Calculated properties

transition-state theory on HSE06-D3(BJ)//r2SCAN+rVV10 gives the reaction O-Ti(C5H5)(NMe2)2* + H2O → O-Ti(C5H5)(NMe2)(OH)* + HNMe2 (co-reactant's ligand exchange; following O-H* + TiCp(NMe2)3 → O-Ti(C5H5)(NMe2)2* + HNMe2; the grafted Ti is bonded to one O of the surface) on α-cristobalite SiO2(101) at a hydroxyl coverage of 4.9 nm⁻² (one OH per silanol Si) (lateral cell size 1.63 nm²) (remark: r2SCAN+rVV10 missed its lab check on barriers; a higher saddle may lie on the way; a lower path may exist) a log10 of the rate constant of crossing the barrier in s⁻¹ (from the adsorbed state, 300 °C) of 4.8 and a log10 of the rate constant of crossing the barrier in s⁻¹ (from the adsorbed state, 400 °C) of 6.0. transition-state theory on r2SCAN+rVV10 predicts that the etch step (*Si)Si(OH)3 + H2O(g) + H2O(g) → *SiH + H2O(g) + Si(OH)4(g) (H2O breaking the last Si-Si back bond, with a second H2O as the proton's relay; once the site has reacted with 2 H2O) on Si(100)-(2×1):H with one H on each dimer atom (A = 1.18 nm² per surface cell) (remark: this method missed its lab check on barriers; a higher saddle may lie on the way; the saddle may be that of another motion) has a log10 of the rate constant of crossing the barrier in s⁻¹ (from the adsorbed state, 25 °C) of -5.8, a log10 of the rate constant of crossing the barrier in s⁻¹ (from the adsorbed state, 250 °C) of 2.0 and a log10 of the rate constant of crossing the barrier in s⁻¹ (from the adsorbed state, 600 °C) of 6.1. transition-state theory on HSE06-D3(BJ)//r2SCAN+rVV10 with a ωB97M-V cluster correction predicts that the reaction N-SiH(NMe2)2* + NH3 + NH3 → N-SiH(NH2)(NMe2)* + HNMe2 + NH3 (co-reactant's ligand exchange; following N-H* + SiH(NMe2)3 → N-SiH(NMe2)2* + HNMe2; the grafted Si is bonded to one NH of the surface) on β-Si3N4(0001) slab with 6.0 NH2 and 6.0 NH surface sites per nm² (lateral cell size 1.50 nm²) (remark: r2SCAN+rVV10 missed its lab check on barriers) has a log10 of the rate constant of crossing the barrier in s⁻¹ (from the adsorbed state, 100 °C) of -13.4, a log10 of the rate constant of crossing the barrier in s⁻¹ (from the adsorbed state, 200 °C) of -8.7, a log10 of the rate constant of crossing the barrier in s⁻¹ (from the adsorbed state, 300 °C) of -5.6 and a log10 of the rate constant of crossing the barrier in s⁻¹ (from the adsorbed state, 400 °C) of -3.5. transition-state theory on r2SCAN+rVV10 predicts that the reaction Ge-H* + ZrCp(NMe2)3 → Ge-NMe2* + ZrH(C5H5)(NMe2)2 (ligand's swap with surface hydrogen) on H-terminated Ge(100)-(2×1) with one H per dimer atom (lateral cell area of 1.28 nm²) (remark: not checked against measurements; a lower path may exist; the products lie above the transition state) has a log10 of the rate constant of crossing the barrier in s⁻¹ (from the adsorbed state, 100 °C) of -1.0, a log10 of the rate constant of crossing the barrier in s⁻¹ (from the adsorbed state, 200 °C) of 1.7, a log10 of the rate constant of crossing the barrier in s⁻¹ (from the adsorbed state, 300 °C) of 3.4 and a log10 of the rate constant of crossing the barrier in s⁻¹ (from the adsorbed state, 400 °C) of 4.7.